Calculated properties

Q: What does HSE give for the •Si≡O3 defect near the SiO2/Si(111) interface (4.8 Å into the amorphous SiO2 from interface 2, EF at the VBM of Si, vs. H2 molecules) (remark: one site in one model; not checked against measurements)?
A: The formation energy relative to the H-passivated site (q = +1) is 1.99 eV, the formation energy relative to the H-passivated site (q = 0) is 2.00 eV and the formation energy relative to the H-passivated site (q = -1) is 3.97 eV.

Task: estimate the HSE result for a Si dangling bond (backed by three O) near the interface of SiO2 on the polar faces of 4H-SiC (4.6 Å into the amorphous SiO2 from interface 1, the Si face, (0001), of 4H-SiC against SiO2, Fermi level at the VBM of 4H-SiC, against H2 molecules) (remark: one site in one model; not checked against measurements).
Answer: formation energy relative to the H-passivated site (q = +1) -0.09 eV, formation energy relative to the H-passivated site (q = 0) 1.98 eV and formation energy relative to the H-passivated site (q = -1) 5.08 eV